| formula | symmetry | system | functional | result |
|---|---|---|---|---|
| wurtzite aluminum nitride | P63mc | complex of Ca incorporated on the Al sublattice and C incorporated on the N sublattice (Ca_{Al}–C_{N}), charge -1, spin 1/2, about C3v symmetry, nucleus: Al with 3 N at 1.89 to 1.90 Å and 1 C at 1.92 Å, 1.92 Å from the atom with the most spin, mean of 3 alike | HSE06 | quadrupole coupling eQVzz/h of ²⁷Al -6.02 MHz; field-gradient asymmetry η 0.42; net spin on the atom (in its Voronoi cell) 0.008 electrons; net s spin on the atom (in its PAW sphere) -0.004 electrons; net p spin on the atom (in its PAW sphere) -0.004 electrons; net d spin on the atom (in its PAW sphere) 0.006 electrons |
| α-aluminum oxide | - | Mo incorporated on the Al sublattice (Mo_{Al}), charge +1, spin 1, about C1 symmetry, nucleus: Al with 6 O at 1.83 to 1.99 Å, 3.54 Å from the atom with the most spin, mean of 2 alike | DD-PBE0 on HSE06 geometries | quadrupole coupling eQVzz/h of ²⁷Al 2.84 MHz; net spin on the atom (in its Voronoi cell) 0.004 electrons |